DFT results

With PET-MAD-S 1.6 (machine-learned potential), we obtain for orthorhombic Al₃GaIn₂As₆ [C222, #21] a ΔE_f of -0.49 eV/atom.
Calculations on orthorhombic HfCu₂Rb₂S₄ [C222, #21] with DFT-HSE06 yield a ΔE_f of -1.21 eV/atom.
Calculations on trigonal ordered GeS₁.₅Te₀.₅ [P3m1, #156] with r2SCAN+rVV10 yield a ΔE_f of -0.21 eV/atom.
Calculations on tetragonal SnZrO₄ [I4̄m2, #119] with DFT-r2SCAN yield a ΔE_f of -2.72 eV/atom.